| compound | case | method | remark | result |
|---|---|---|---|---|
| wurtzite-type AlN with lutetium substituted on 8.33% of the cation sites | (0001) growth plane, +2% biaxial strain, one quasi-random Al$_{44}$Lu$_{4}$N$_{48}$ simulation cell, free of domain walls | LDA | the same calculation in r2SCAN+rVV10 missed its lab check | effective thin-film piezoelectric coefficient d$_{33}$,f (substrate-clamped, along the surface normal) 8.92 pm/V |
| bare Cu(111) surface | reaction [C2H3O2]* + Ru(dmbd)(CO)3 → [C2H3O2]Ru(dmbd)(CO)2* + CO (Ru(dmbd)(CO)3 = tricarbonyl(2,3-dimethylbutadiene)ruthenium) at a full inhibitor layer of acetic acid (bound by AcOH → C2H3O2* + ½ H2; 6.7 per nm²), slab cell with a surface area of 1.48 nm² | rev-vdW-DF2//r2SCAN+rVV10 | not checked against measurements | adsorbed-product state energy with respect to the isolated reactants 1.17 eV; overall reaction energy, separated reactants to separated products 1.29 eV |